DFT results

amorphous InGaZnO4 generated with a cooling rate of 3 K/ps, In atom (neighbours O at 2.00, 2.06 and 2.23 Å; H at 1.83 Å; nearest metal Zn at 3.24 Å; 1.83 Å from the defect) at an O vacancy holding one H (charge +1; as H on metal; the missing O was bonded to 2 In and 1 Zn; nearest metals Zn at 2.1 Å, In at 2.1 Å, In at 2.1 Å, Ga at 3.0 Å and Zn at 3.5 Å)
functional: LAK ΔSCF on r2SCAN geometries
remark: not checked against measurements; a learned potential made the glass; without the cell's charged background, about 0.2 eV higher per unit of positive charge
core-level In 3d binding-energy shift (relative to its element's mean in the defect-free film): 0.45 eV